Computed values

Task: estimate the r2SCAN result for Pt at a substitutional site in germanium (Ge) (defect charge 0, lattice constants taken from experiment) (remark: such values missed their lab check; the ground state's spin is unsure; one k-point can split like atoms by about 0.3 eV).
Answer: initial-state Ge 2p BE shift vs. pristine bulk (one atom at 2.4 Å from the defect center, lower-valued of 2 distinct environments there) -0.72 eV, initial-state ΔE$_B$(Ge 2p) w.r.t. perfect crystal (avg. of 3 atoms at r = 2.4 Å from defect center, higher-valued of 2 site types at this r) -0.02 eV, initial-state Ge 2p core-level binding energy shift relative to the pristine crystal, averaged over 3 atoms at 3.9 Å from the defect center (lower value of 2 inequivalent site types at that distance) -0.17 eV, initial-state ΔE$_B$(Ge 2p) w.r.t. perfect crystal (avg. of 6 atoms at r = 3.9 Å from defect center, higher-valued of 2 site types at this r) 0.03 eV, initial-state Ge 2p core-level binding-energy shift relative to the perfect crystal, averaged over 3 atoms 4.2 Å from the defect center -0.18 eV and initial-state Ge 2p core-level binding energy shift relative to the pristine crystal for an atom 4.9 Å from the defect center -0.07 eV